Compound, System, Theory, C–Cl distance [angstrom], Shortest centre–ligand C–I bond distance [angstrom], Longest center-to-ligand C–I distance [angstrom], min ∠Cl-C-I [deg], Largest Cl–C–I bond angle [deg], Smallest I–C–I bond angle [deg]
gaseous CClI3⁻, "doublet, anion of: chlorotriiodomethane", ωB97X-D3(BJ), 1.759, 2.130, 2.709, 109, 110, 109